Computed values

Calculations on ZrRh6Al (space group P4/mmm) (+2% biaxial strain in the (001) plane) with SevenNet-0 (machine-learned potential) yield an energy relative to the unstrained cell of 3.820 meV/atom and a mean in-plane stress, positive in tension of 1.972 GPa.
Calculations on anatase (titanium dioxide) (-2% biaxial strain in the (001) plane) with Buckingham (force field) yield an energy relative to the unstrained cell of 12.57 meV/atom and a mean in-plane stress, positive in tension of -9.015 GPa.
With SevenNet-0 (machine-learned potential), we obtain for Mn2Co3Si (space group Cmmm) (+3% biaxial strain in the (001) plane) an energy relative to the unstrained cell of 6.133 meV/atom and a mean in-plane stress, positive in tension of 3.422 GPa.
With PBEsol, we obtain for AlHfNi (space group P-62m, hexagonal) (-2.4% uniaxial strain along [1-100]) (remark: doubtful) an energy relative to the unstrained cell of 2.088 meV/atom.
Calculations on Au2Ca3Mg2P4 (space group P-3m1, trigonal) (+2.4% shear strain between [0001] and [1-100]) with PBEsol yield an energy relative to the unstrained cell of 1.405 meV/atom and a shear stress of 0.906 GPa.
With PBEsol, we obtain for PbSe5Sn4 (space group C2/m, monoclinic) (-1.2% biaxial strain in the (001) plane) an energy relative to the unstrained cell of 2.627 meV/atom and a mean in-plane stress, positive in tension of -1.298 GPa.
Calculations on CrB-type niobium monoboride (space group Cmcm, orthorhombic) (+2% biaxial strain in the (010) plane) with PET-MAD-S 1.6 (machine-learned potential) yield an energy relative to the unstrained cell of 15.67 meV/atom and a mean in-plane stress, positive in tension of 10.82 GPa.
Calculations on Lu5SSe4 (space group I4/mmm, tetragonal) (-3% biaxial strain in the (001) plane) with PET-MAD-S 1.6 (machine-learned potential) yield an energy relative to the unstrained cell of 31.73 meV/atom and a mean in-plane stress, positive in tension of -8.428 GPa.
With PET-OMAD-S (machine-learned potential), we obtain for InPd4Sc2Zn (space group R-3m, rhombohedral) (-0.75% biaxial strain in the (11-20) plane) an energy relative to the unstrained cell of 1.153 meV/atom and a mean in-plane stress, positive in tension of -1.546 GPa.
Calculations on HfZr2Se6 (space group P-31c) (-1% biaxial strain in the (0001) plane) with PET-MAD-S 1.6+D3(BJ) (machine-learned potential) yield an energy relative to the unstrained cell of 2.206 meV/atom and a mean in-plane stress, positive in tension of -1.390 GPa.
With r²SCAN, we obtain for Sr2Ta2O7 (space group Cmc21) (-1.5% uniaxial strain along [010]) an energy relative to the unstrained cell of 1.405 meV/atom and a uniaxial stress, positive in tension of -1.798 GPa.
With r²SCAN, we obtain for Hg3S2Se2Zn (space group Cmm2, orthorhombic) (-2% uniaxial strain along [100]) an energy relative to the unstrained cell of 1.611 meV/atom and a uniaxial stress, positive in tension of -0.958 GPa.
Calculations on CaGe4O9 (space group C2) (+1% biaxial strain in the (010) plane) with r²SCAN yield an energy relative to the unstrained cell of 1.546 meV/atom and a mean in-plane stress, positive in tension of 2.329 GPa.
Calculations on AlIn6Sb7 (space group R3m, rhombohedral) (+2% uniaxial strain along [0001], other dimensions held) with r²SCAN yield an energy relative to the unstrained cell of 3.596 meV/atom and a uniaxial stress, positive in tension of 1.666 GPa.
With SevenNet-0 (machine-learned potential), we obtain for NiGe2 (space group Cmce) (+2.25% shear strain between [100] and [010]) an energy relative to the unstrained cell of 0.309 meV/atom and a shear stress of 0.291 GPa.
Calculations on W3MoO12 (space group I4mm) (+2% biaxial strain in the (110) plane, other dimensions held) with PBEsol yield an energy relative to the unstrained cell of 10.65 meV/atom and a mean in-plane stress, positive in tension of 6.178 GPa.